{"formula": "In3AlN3As", "sg": "Pm", "case": "(100) plane strained biaxially by -2.4%", "xc": "DFT (LDA)", "strain energy Es [meV/atom]": 14.49}